Simulation summary

hcp Ru, neutral vacancy, 36-atom cell, chemical potentials of the pure elements
functional: r2SCAN meta-GGA
remark: doubtful: it includes the strain energy of another functional's geometry
formation enthalpy: 2.69 eV

tetragonal AlTh2H4 in I4/mcm, neutral H-site vacancy, 42-atom cell, chemical potentials of the pure elements
functional: DFT (PBEsol)
formation enthalpy: 0.78 eV

triclinic AlIn5P6 in P1, neutral In-site vacancy (site 2 of 5), 24-atom cell, chemical potentials of the pure elements
functional: PET-OMAD-S (machine-learned potential)
formation enthalpy: 4.22 eV

monoclinic ordered W0.5Mo0.5Si2 in C2/m, neutral Mo-on-W antisite, 36-atom cell, chemical potentials of the pure elements
functional: rev-vdW-DF2
remark: doubtful: it includes the strain energy of another functional's geometry
formation enthalpy: -0.47 eV

monoclinic Al2In2AsSb3 in Pm, neutral Sb-site vacancy (site 3 of 6), 32-atom cell, chemical potentials of the pure elements
functional: PBE+D3(BJ)
remark: doubtful: it includes the strain energy of another functional's geometry
formation enthalpy: 2.63 eV

trigonal NbTaCN in P3m1, neutral C-on-N antisite, 36-atom cell, chemical potentials of the pure elements
functional: DFT (PBEsol)
formation enthalpy: 1.48 eV

monoclinic ordered Ga0.4In0.6As in Cm, neutral Ga-site vacancy (site 2 of 2), 40-atom cell, chemical potentials of the pure elements
functional: MACE-MPA-0+D3(BJ) (machine-learned potential)
formation enthalpy: 2.10 eV

Cu3CdAl8 in Cmmm, neutral Al vacancy (next to 6 Al, 1 Cd and 3 Cu), 24-atom cell, from the pure elements
functional: DFT (PBE)
remark: doubtful: it includes the strain energy of another functional's geometry
formation enthalpy: 0.52 eV

cubic ordered Mg0.75Zn0.25O in Pm-3m, neutral H interstitial, 32-atom cell, chemical potentials of the pure elements
functional: DFT (PBEsol)
remark: doubtful: it includes the strain energy of another functional's geometry
formation enthalpy: 2.82 eV

BiSbTe3, neutral Bi-on-Sb antisite in a sheet, 20-atom cell, chemical potentials of the pure elements
functional: DFT-LDA
remark: doubtful: it includes the strain energy of another functional's geometry
formation enthalpy: -0.20 eV

trigonal Mo3WS7Se in P3m1, neutral S-site vacancy (site 2 of 7), 48-atom cell, chemical potentials of the pure elements
functional: SevenNet-0+D3(BJ) (machine-learned potential)
formation enthalpy: 3.58 eV

trigonal ordered MoS0.5Se1.5 in P3m1, neutral S-on-Se antisite (site 1 of 3), 24-atom cell, chemical potentials of the pure elements
functional: DFT-LDA
remark: doubtful: it includes the strain energy of another functional's geometry
formation enthalpy: -0.73 eV

monoclinic Ga2Al2AsPSb2 in Pm, neutral Al-on-Sb antisite (site 2 of 2), 32-atom cell, chemical potentials of the pure elements
functional: DFT (PBEsol)
remark: doubtful: it includes the strain energy of another functional's geometry
formation enthalpy: 1.89 eV

cubic PbSnTa6 in Pm-3, neutral Pb-site vacancy, 32-atom cell, chemical potentials of the pure elements
functional: DFT (PBEsol)
formation enthalpy: 3.24 eV

stishovite (SiO2) in P42/mnm, neutral O interstitial, 48-atom cell, O-rich
functional: MACE-MPA-0+D3(BJ) (machine-learned potential)
formation enthalpy: 5.20 eV

tetragonal NbTaS2F4 in P4/mmm, neutral Nb-site vacancy, 32-atom cell, chemical potentials of the pure elements
functional: PET-OMAD-S (machine-learned potential)
formation enthalpy: 1.79 eV